Calculated properties

Task: estimate the r2SCAN+rVV10 shifted to the HSE06 gap result for C<sub>18</sub>H<sub>17</sub>N<sub>3</sub>O<sub>2</sub> (P-1).
Answer: direct optical absorption onset E<sub>onset</sub> at 1 μm⁻¹ 3.22 eV, calculated absorption onset energy minus bandgap 0.01 eV, direct optical absorption onset E<sub>onset</sub> at 10 μm⁻¹ 3.22 eV, direct contribution to the absorption coefficient at 589 nm 0.00 per μm and η<sub>max</sub> of an ideal 0.5 μm thick solar cell (direct transitions only) 1.9 %

Task: estimate the r2SCAN+rVV10 shifted to the HSE06 gap result for C<sub>13</sub>H<sub>10</sub>ClNO<sub>3</sub>S (P-1).
Answer: direct optical absorption onset E<sub>onset</sub> at 1 μm⁻¹ 4.60 eV, calculated absorption onset energy minus bandgap 0.04 eV, direct optical absorption onset E<sub>onset</sub> at 10 μm⁻¹ 4.67 eV, direct contribution to the absorption coefficient at 589 nm 0.00 per μm and η<sub>max</sub> of an ideal 0.5 μm thick solar cell (direct transitions only) 0.0 %

Q: What does r2SCAN+U shifted to the HSE06 gap give for Cl<sub>4</sub>FeLiNa (Imma)?
A: The direct optical absorption onset E<sub>onset</sub> at 1 μm⁻¹ is 4.09 eV, the calculated absorption onset energy minus bandgap is 0.37 eV, the direct optical absorption onset E<sub>onset</sub> at 10 μm⁻¹ is 5.65 eV, the direct contribution to the absorption coefficient at 589 nm is 0.00 per μm and the η<sub>max</sub> of an ideal 0.5 μm thick solar cell (direct transitions only) is 0.0 %.

Task: estimate the r2SCAN shifted to the HSE06 gap result for BrInO<sub>4</sub>Y<sub>2</sub> (Cmcm).
Answer: direct optical absorption onset E<sub>onset</sub> at 1 μm⁻¹ 4.88 eV, calculated absorption onset energy minus bandgap 0.16 eV, direct optical absorption onset E<sub>onset</sub> at 10 μm⁻¹ 5.61 eV, direct contribution to the absorption coefficient at 589 nm 0.00 per μm and η<sub>max</sub> of an ideal 0.5 μm thick solar cell (direct transitions only) 0.0 %

Task: estimate the r2SCAN+U shifted to the HSE06 gap result for AsBrO<sub>2</sub>V (P2<sub>1</sub>/m).
Answer: direct optical absorption onset E<sub>onset</sub> at 1 μm⁻¹ 3.92 eV, calculated absorption onset energy minus bandgap 0.28 eV, direct optical absorption onset E<sub>onset</sub> at 10 μm⁻¹ 5.25 eV, direct contribution to the absorption coefficient at 589 nm 0.00 per μm and η<sub>max</sub> of an ideal 0.5 μm thick solar cell (direct transitions only) 0.2 %

Task: estimate the r2SCAN+rVV10 shifted to the HSE06 gap result for C<sub>4</sub>H<sub>18</sub>N<sub>2</sub>O<sub>9</sub>P<sub>2</sub>Zn (P-1).
Answer: direct optical absorption onset E<sub>onset</sub> at 1 μm⁻¹ 7.33 eV, calculated absorption onset energy minus bandgap 0.50 eV, direct optical absorption onset E<sub>onset</sub> at 10 μm⁻¹ 8.32 eV, direct contribution to the absorption coefficient at 589 nm 0.00 per μm and η<sub>max</sub> of an ideal 0.5 μm thick solar cell (direct transitions only) 0.0 %

Q: What does r2SCAN+rVV10 shifted to the HSE06 gap give for C<sub>8</sub>H<sub>18</sub>N<sub>12</sub> (P-1)?
A: The direct optical absorption onset E<sub>onset</sub> at 1 μm⁻¹ is 4.99 eV, the calculated absorption onset energy minus bandgap is 0.01 eV, the direct optical absorption onset E<sub>onset</sub> at 10 μm⁻¹ is 5.53 eV, the direct contribution to the absorption coefficient at 589 nm is 0.00 per μm and the η<sub>max</sub> of an ideal 0.5 μm thick solar cell (direct transitions only) is 0.0 %.

Task: estimate the r2SCAN shifted to the HSE06 gap result for Ba<sub>2</sub>Lu<sub>2</sub>O<sub>5</sub> (Ima2).
Answer: direct optical absorption onset E<sub>onset</sub> at 1 μm⁻¹ 4.57 eV, calculated absorption onset energy minus bandgap 0.77 eV, direct optical absorption onset E<sub>onset</sub> at 10 μm⁻¹ 5.95 eV, direct contribution to the absorption coefficient at 589 nm 0.00 per μm and η<sub>max</sub> of an ideal 0.5 μm thick solar cell (direct transitions only) 0.0 %

Q: What does r2SCAN+rVV10 shifted to the HSE06 gap give for Br<sub>4</sub>KSb (C2/c)?
A: The direct optical absorption onset E<sub>onset</sub> at 1 μm⁻¹ is 3.61 eV, the calculated absorption onset energy minus bandgap is 0.00 eV, the direct optical absorption onset E<sub>onset</sub> at 10 μm⁻¹ is 3.66 eV, the direct contribution to the absorption coefficient at 589 nm is 0.00 per μm and the η<sub>max</sub> of an ideal 0.5 μm thick solar cell (direct transitions only) is 0.9 %.

Q: What does r2SCAN shifted to the HSE06 gap give for Ag<sub>3</sub>AsCl<sub>2</sub>F<sub>6</sub> (C2/m)?
A: The direct optical absorption onset E<sub>onset</sub> at 1 μm⁻¹ is 4.33 eV, the calculated absorption onset energy minus bandgap is 1.04 eV, the direct optical absorption onset E<sub>onset</sub> at 10 μm⁻¹ is 5.19 eV, the direct contribution to the absorption coefficient at 589 nm is 0.00 per μm and the η<sub>max</sub> of an ideal 0.5 μm thick solar cell (direct transitions only) is 0.2 %.

Q: What does r2SCAN+U shifted to the HSE06 gap give for Fe<sub>2</sub>LiNaO<sub>12</sub>Si<sub>4</sub> (C2)?
A: The direct optical absorption onset E<sub>onset</sub> at 1 μm⁻¹ is 4.15 eV, the calculated absorption onset energy minus bandgap is 0.12 eV, the direct optical absorption onset E<sub>onset</sub> at 10 μm⁻¹ is 4.61 eV, the direct contribution to the absorption coefficient at 589 nm is 0.00 per μm and the η<sub>max</sub> of an ideal 0.5 μm thick solar cell (direct transitions only) is 0.0 %.

Task: estimate the r2SCAN+rVV10 shifted to the HSE06 gap result for C<sub>10</sub>H<sub>18</sub>N<sub>2</sub>O<sub>3</sub> (P2<sub>1</sub>).
Answer: direct optical absorption onset E<sub>onset</sub> at 1 μm⁻¹ 6.47 eV, calculated absorption onset energy minus bandgap 0.01 eV, direct optical absorption onset E<sub>onset</sub> at 10 μm⁻¹ 6.58 eV, direct contribution to the absorption coefficient at 589 nm 0.00 per μm and η<sub>max</sub> of an ideal 0.5 μm thick solar cell (direct transitions only) 0.0 %

Q: What does r2SCAN shifted to the HSE06 gap give for Zn<sub>2</sub>(HPO<sub>3</sub>)<sub>2</sub>·5H<sub>2</sub>O (P-1)?
A: The direct optical absorption onset E<sub>onset</sub> at 1 μm⁻¹ is 7.61 eV, the calculated absorption onset energy minus bandgap is 0.54 eV, the direct optical absorption onset E<sub>onset</sub> at 10 μm⁻¹ is 8.02 eV, the direct contribution to the absorption coefficient at 589 nm is 0.00 per μm and the η<sub>max</sub> of an ideal 0.5 μm thick solar cell (direct transitions only) is 0.0 %.

Q: What does r2SCAN+rVV10 shifted to the HSE06 gap give for I<sub>4</sub>LiY (P2/m)?
A: The direct optical absorption onset E<sub>onset</sub> at 1 μm⁻¹ is 4.01 eV, the calculated absorption onset energy minus bandgap is 0.99 eV, the direct optical absorption onset E<sub>onset</sub> at 10 μm⁻¹ is 4.23 eV, the direct contribution to the absorption coefficient at 589 nm is 0.00 per μm and the η<sub>max</sub> of an ideal 0.5 μm thick solar cell (direct transitions only) is 1.4 %.

Q: What does r2SCAN+rVV10 shifted to the HSE06 gap give for K2TlScCl6 (R3)?
A: The direct optical absorption onset E<sub>onset</sub> at 1 μm⁻¹ is 4.72 eV, the calculated absorption onset energy minus bandgap is 0.08 eV, the direct optical absorption onset E<sub>onset</sub> at 10 μm⁻¹ is 4.79 eV, the direct contribution to the absorption coefficient at 589 nm is 0.00 per μm and the η<sub>max</sub> of an ideal 0.5 μm thick solar cell (direct transitions only) is 0.0 %.

Q: What does r2SCAN+rVV10 shifted to the HSE06 gap give for C12H15NO5S (P21)?
A: The direct optical absorption onset E<sub>onset</sub> at 1 μm⁻¹ is 5.44 eV, the calculated absorption onset energy minus bandgap is 0.00 eV, the direct optical absorption onset E<sub>onset</sub> at 10 μm⁻¹ is 5.68 eV, the direct contribution to the absorption coefficient at 589 nm is 0.00 per μm and the η<sub>max</sub> of an ideal 0.5 μm thick solar cell (direct transitions only) is 0.0 %.

Q: What does r2SCAN shifted to the HSE06 gap give for calcium chromate (I4<sub>1</sub>/a)?
A: The direct optical absorption onset E<sub>onset</sub> at 1 μm⁻¹ is 3.82 eV, the calculated absorption onset energy minus bandgap is 0.24 eV, the direct optical absorption onset E<sub>onset</sub> at 10 μm⁻¹ is 4.02 eV, the direct contribution to the absorption coefficient at 589 nm is 0.00 per μm and the η<sub>max</sub> of an ideal 0.5 μm thick solar cell (direct transitions only) is 0.3 %.

Q: What does r2SCAN+U shifted to the HSE06 gap give for double perovskite La<sub>2</sub>MnO<sub>6</sub>Ti?
A: The direct optical absorption onset E<sub>onset</sub> at 1 μm⁻¹ is 3.42 eV, the calculated absorption onset energy minus bandgap is 0.18 eV, the direct optical absorption onset E<sub>onset</sub> at 10 μm⁻¹ is 3.62 eV, the direct contribution to the absorption coefficient at 589 nm is 0.00 per μm and the η<sub>max</sub> of an ideal 0.5 μm thick solar cell (direct transitions only) is 1.6 %.

Task: estimate the r2SCAN+rVV10 shifted to the HSE06 gap result for BrF<sub>4</sub>NO (I4cm).
Answer: direct optical absorption onset E<sub>onset</sub> at 1 μm⁻¹ 3.35 eV, calculated absorption onset energy minus bandgap 0.02 eV, direct optical absorption onset E<sub>onset</sub> at 10 μm⁻¹ 3.45 eV, direct contribution to the absorption coefficient at 589 nm 0.00 per μm and η<sub>max</sub> of an ideal 0.5 μm thick solar cell (direct transitions only) 2.0 %

Q: What does r2SCAN+U+rVV10 shifted to the HSE06 gap give for Mn2Br3Cl (C2/m)?
A: The direct optical absorption onset E<sub>onset</sub> at 1 μm⁻¹ is 4.99 eV, the calculated absorption onset energy minus bandgap is 0.87 eV, the direct optical absorption onset E<sub>onset</sub> at 10 μm⁻¹ is 5.60 eV, the direct contribution to the absorption coefficient at 589 nm is 0.00 per μm and the η<sub>max</sub> of an ideal 0.5 μm thick solar cell (direct transitions only) is 0.0 %.

Q: What does r2SCAN shifted to the HSE06 gap give for O<sub>5</sub>SSr<sub>2</sub> (C2/m)?
A: The direct optical absorption onset E<sub>onset</sub> at 1 μm⁻¹ is 4.91 eV, the calculated absorption onset energy minus bandgap is 0.37 eV, the direct optical absorption onset E<sub>onset</sub> at 10 μm⁻¹ is 6.68 eV, the direct contribution to the absorption coefficient at 589 nm is 0.00 per μm and the η<sub>max</sub> of an ideal 0.5 μm thick solar cell (direct transitions only) is 0.0 %.

Task: estimate the r2SCAN shifted to the HSE06 gap result for ZnGe2F6 (C2/c).
Answer: direct optical absorption onset E<sub>onset</sub> at 1 μm⁻¹ 5.58 eV, calculated absorption onset energy minus bandgap 0.15 eV, direct optical absorption onset E<sub>onset</sub> at 10 μm⁻¹ 5.70 eV, direct contribution to the absorption coefficient at 589 nm 0.00 per μm and η<sub>max</sub> of an ideal 0.5 μm thick solar cell (direct transitions only) 0.0 %

Task: estimate the r2SCAN+rVV10 shifted to the HSE06 gap result for C<sub>4</sub>H<sub>10</sub>HgS<sub>2</sub> (C2/c).
Answer: direct optical absorption onset E<sub>onset</sub> at 1 μm⁻¹ 4.05 eV, calculated absorption onset energy minus bandgap 0.10 eV, direct optical absorption onset E<sub>onset</sub> at 10 μm⁻¹ 5.01 eV, direct contribution to the absorption coefficient at 589 nm 0.00 per μm and η<sub>max</sub> of an ideal 0.5 μm thick solar cell (direct transitions only) 0.0 %

Task: estimate the r2SCAN+rVV10 shifted to the HSE06 gap result for S (C2221).
Answer: direct optical absorption onset E<sub>onset</sub> at 1 μm⁻¹ 2.80 eV, calculated absorption onset energy minus bandgap 0.18 eV, direct optical absorption onset E<sub>onset</sub> at 10 μm⁻¹ 2.94 eV, direct contribution to the absorption coefficient at 589 nm 0.00 per μm and η<sub>max</sub> of an ideal 0.5 μm thick solar cell (direct transitions only) 6.5 %